## amorphous Ge0.38Te0.341Se0.279
HSE06 results
remark: a learned potential made the glass
calculated E_gap (excl. tail states): 1.43 eV

## amorphous Ge0.05Sb0.42Te0.53
r2SCAN+rVV10 results
remark: a learned potential made the glass
mass density: 5.821 g/cc
Young's modulus: 21.1 GPa
average atomic coordination: 2.70
average distance between bonded atoms: 2.872 Å
E_form: 0.0291 eV per atom

## amorphous Al0.72Ta0.28O1.78
r2SCAN+rVV10 results
remark: a learned potential made the glass
mass density: 4.902 g/cc
Young's modulus: 118 GPa
average cation coordination number: 4.76
average distance between bonded atoms: 1.852 Å
E_form: -3.14 eV per atom

## amorphous SiYOxNy (Si:Y = 61:39, O:N = 43:57)
r²SCAN results
remark: a learned potential made the glass
total dielectric constant (electronic + ionic): 13.1

## amorphous Zn0.5Si0.3Ge0.2O1.5
r2SCAN+rVV10 results
remark: a learned potential made the glass
mass density: 4.052 g/cc
Young's modulus: 66.5 GPa
average cation coordination number: 4.11
average distance between bonded atoms: 1.833 Å
E_form: -2.10 eV per atom

## amorphous Hf0.58Ba0.29Ta0.13O1.775
r2SCAN with HSE06's shift results
remark: a learned potential made the glass
calculated Tauc gap: 5.33 eV
RI at 633 nm: 1.963

## amorphous Ge0.4Sb0.16Se0.21S0.23
r2SCAN with HSE06's shift results
remark: a learned potential made the glass; this method failed a lab check: Tauc gap, between like materials
calculated Tauc gap: 0.709 eV

## amorphous As0.19Sb0.21Te0.25Se0.35
r2SCAN with HSE06's shift results
remark: a learned potential made the glass
RI at 1550 nm: 3.721

## amorphous Hf0.71Ti0.24Si0.05O2
r2SCAN with HSE06's shift results
remark: a learned potential made the glass
calculated Tauc gap: 4.47 eV
RI at 633 nm: 2.114

## amorphous B0.53Si0.41P0.06O1.765
r2SCAN with HSE06's shift results
remark: a learned potential made the glass
calculated Tauc gap: 8.23 eV
RI at 633 nm: 1.468

## amorphous Ge0.22Si0.14Te0.64
r²SCAN results
remark: a learned potential made the glass
total dielectric constant (electronic + ionic): 19.0

## amorphous Ba0.4La0.34Si0.26O1.43
r2SCAN with HSE06's shift results
remark: a learned potential made the glass
calculated Tauc gap: 5.03 eV
RI at 633 nm: 1.868

## amorphous C-Si-H (19 at.% Si and 16 at.% H, balance C, density 2.495 g/cm³)
r2SCAN+rVV10 results
remark: a learned potential made the glass
Young's modulus: 209 GPa
average distance between bonded atoms: 1.687 Å
E_form: 0.394 eV per atom
calculated pressure: 6.9 GPa

## amorphous Ge0.38Se0.62
r2SCAN with HSE06's shift results
remark: a learned potential made the glass; this method failed a lab check: Tauc gap, between like materials
calculated Tauc gap: 1.29 eV

## amorphous Ge0.4Te0.498Se0.102
HSE06 results
remark: a learned potential made the glass
calculated E_gap (excl. tail states): 1.30 eV

## amorphous SiAlOxNy (Si:Al = 89:11, O:N = 13:87)
r2SCAN+rVV10 results
remark: a learned potential made the glass
mass density: 3.049 g/cc
Young's modulus: 238 GPa
average cation coordination number: 4.03
average distance between bonded atoms: 1.746 Å
E_form: -1.32 eV per atom